crystal  system  functional  remark  result
dried a-SiO2 with strained, exposed Si atoms and 1.4 free OH groups per nm²  C atom (in C6H15O3Si; bonded to 2 H, O and C; one of 3 alike) of reacted Si(OEt)4 (split into C6H15O3Si (on O) and C2H5O (on Si)), at a coverage of 0.69/nm²  r2SCAN ΔSCF on r2SCAN+rVV10 geometries  its lab check passed, but had no case like this; one small patch, and a learned potential made the glass; the surface is metastable, as it has a lower form; other products may be lower  C 1s XPS binding energy referred to the vacuum level of the surface before adsorption and calibrated to a single measured peak 292.34 eV
amorphous InGaZnO4 quenched at 270 K/ps  Ga atom (bonded to 4 O at 1.84 to 1.91 Å), defect-free, melt-quenched sample 6  r2SCAN with semicore states  such values missed their lab check; a learned potential made the glass  ⁷¹Ga NMR quadrupolar coupling parameter C_Q 14.4 MHz
bare Ru(0001)  reaction hexyne → C6H9* + H* (by C-H scission; hexyne = 3-hexyne), 1.01 nm² cell, gas at 10 Pa  transition-state theory on rev-vdW-DF2//r2SCAN+rVV10  this method missed its lab check on sticking probabilities; assumes that the H is carried off  log10 of net reaction events per site per second at 150 °C, disregarding competing reactions 4.5; log10 of net reaction events per site per second at 250 °C, disregarding competing reactions 4.4; log10 of net reaction events per site per second at 350 °C, disregarding competing reactions 4.4; log10 of net reaction events per site per second at 450 °C, disregarding competing reactions 4.3